formula & space group & theory & energy of formation [eV per atom] \\
\hline
Ta$_8$BP$_3$ & P422 & r2SCAN & -0.7 \\